AlGaTe2 [Cm] | rVV10 | calculated bandgap: 0.34 eV
MoAgCl6 [R-3], [1-100] axis strained uniaxially by +2% | AM05 | calculated bandgap: 0.00 eV
GdAu2Pb [Fm-3m] | r2SCAN+SOC | DOS within ~0.2 eV of EF: 0.393 states/eV per atom | largest on-site spin moment: 6.793 Bohr magnetons | largest absolute orbital contribution to an atom's magnetic moment: 0.005 Bohr magnetons
La3FeGaS7 [P63], no spin | HSE12s | calculated bandgap: 3.33 eV